Calculated properties

rhombohedral Mg4ZnSe5 (space group R3m, #160) (temperature: 300, grain: 1, mass of: Se, mass: 127.6) was studied in Boltzmann equation in r2SCAN+rVV10, with Se's mass set to 127.6, where its mean lattice thermal conductivity in grains of 1 nm at 300 K by the Boltzmann equation in r2SCAN, with one element's mass changed equals 0.49 W/(m K).